DFT results

InCrS3 in P21/m | r²SCAN+rVV10 | formation energy: -0.8 eV atom⁻¹
C12H10MgO5S in C2/c | r²SCAN+rVV10 | magnitude of C_Q(S): 4.55 MHz | highest nuclear quadrupole resonance frequency of sulfur: 2.45 MHz
ZrNiPdAl in P-3m1 | DFT-r2SCAN | absorptive part of the interband relative permittivity at 3 eV: 18 | absorptive part of the interband relative permittivity at 5 eV: 9.1
Cs2CdGeS4 in Fddd | r²SCAN+rVV10 | electric field gradient (EFG) V_zz at cesium nuclei: 9.98 ×10²¹ V/m² | EFG asymmetry parameter η at the Cs site: 0.40 | magnitude of C_Q(Cs): 0.828 MHz | highest nuclear quadrupole resonance frequency of cesium: 0.175 MHz | electric field gradient (EFG) V_zz at cadmium nuclei: -5.82 ×10²¹ V/m² | EFG asymmetry parameter η at the Cd site: 0.22
Y2Sc in I4/mmm | DFT-r2SCAN | mean Y Bader volume: 28.4 Å^3 | mean Sc Bader volume: 34.0 Å^3
LaAu2Zn4 in Cmmm | DFT-r2SCAN | absorptive part of the interband relative permittivity at 3 eV: 10 | absorptive part of the interband relative permittivity at 5 eV: 5.3
BaBi2F8 in C2/m | DFT-r2SCAN | formation energy: -3.1 eV atom⁻¹
BiZrS2 in C2/c | DFT-r2SCAN | electric field gradient (EFG) V_zz at bismuth nuclei: 77.1 ×10²¹ V/m² | EFG asymmetry parameter η at the Bi site: 0.04 | magnitude of C_Q(Bi): 786 MHz | highest nuclear quadrupole resonance frequency of bismuth: 131 MHz | electric field gradient (EFG) V_zz at zirconium nuclei: -4.26 ×10²¹ V/m² | EFG asymmetry parameter η at the Zr site: 0.21
Zr3Rh2AuAl3 in P-62m | DFT-r2SCAN | first-neighbor distance r(Au–Al): 2.62 Å | first-neighbor distance r(Rh–Al): 2.69 Å | first-neighbor distance r(Zr–Rh): 2.81 Å
Ca2GeSi in Amm2 | DFT-r2SCAN | average interband contribution to Im(ε) in the 800–2500 nm range: 7.1
Mg3Ag2Au in P-3m1 | DFT-r2SCAN | R at λ = 450 nm: 84 % | R at λ = 550 nm: 81 % | R at λ = 633 nm: 72 % | R at λ = 650 nm: 71 %
V6C2N in P-31m | DFT-r2SCAN | g(E_F): 0.46 per eV per atom
Y3Pd2Zn7 in R-3m | DFT-r2SCAN | bulk modulus B_0: 91 GPa
Ba3La2(CO3)5F2 in C2/m | DFT-r2SCAN | bulk modulus B_0: 73 GPa
InAlF4 in P4/mmm | r²SCAN shifted to the HSE06 gap | direct absorption edge (α = 1 μm⁻¹): 4.14 eV | computed onset–gap separation (E_onset − E_gap): 0.22 eV | direct absorption edge (α = 10 μm⁻¹): 4.20 eV | linear absorption coefficient (direct transitions, 589 nm): 0.00 per μm | theoretical maximum power conversion efficiency of a 0.5 μm thick solar cell from direct absorption: 0.0 %
Nb2Co in I4/mcm | DFT-r2SCAN | mean Nb Bader volume: 15.9 Å^3 | mean Co Bader volume: 14.4 Å^3